compound & space group & case & method & remark & result \\
\hline
orthorhombic NbMo3S4Se4 & Pmm2, No. 25 & Cl substitutional on S (next to 3 Mo), substitution level 1/16 & GFN1-xTB (tight binding) & - & electronic density of states near the Fermi level (within about 0.4 eV) 0.536 states/eV per atom \\
HfNi6Sb & P4/mmm & - & HISS & - & electronic density of states near the Fermi level (within about 0.4 eV) 0.324 states/eV per atom \\
trigonal Zr2Ti3NbN6 & P3m1, No. 156 & neutral Ti antisite on the Nb site, supercell size: 48 atoms & r²SCAN & doubtful: the cells may differ in a second way, such as a distortion that only some of them made, so their differences needn't come from the stated change & electronic density of states near the Fermi level (within about 0.4 eV) 0.385 states/eV per atom \\
orthorhombic TiMoCo6 & Pmm2, No. 25 & - & GGA-PBEsol & - & electronic density of states near the Fermi level (within about 0.4 eV) 1.291 states/eV per atom; degree of spin polarisation around EF -6.35 %; largest local magnetic moment (spin contribution) 0.497 Bohr magnetons \\
Ta5CdS12 & P-62m & close pair & r²SCAN & - & electronic density of states near the Fermi level (within about 0.4 eV) 0.504 states/eV per atom \\
tetragonal dititanium carbide & I4_1/amd, No. 141 & Ga substitutional on Ti, substitution level 1/16 & WC & - & electronic density of states near the Fermi level (within about 0.4 eV) 0.569 states/eV per atom \\
tetragonal YSc3Cu4 & P4/mmm, No. 123 & Zr substitutional on Sc (site 3 of 3), substitution level 1/12 & HSE & doubtful: the average over energy may be far from the value at the Fermi level itself, and can even change the other way & electronic density of states near the Fermi level (within about 0.4 eV) 0.562 states/eV per atom \\
tetragonal TiNb2Sb & P4_2/mmc, No. 131 & - & r²SCAN+rVV10 & - & electronic density of states near the Fermi level (within about 0.4 eV) 0.999 states/eV per atom \\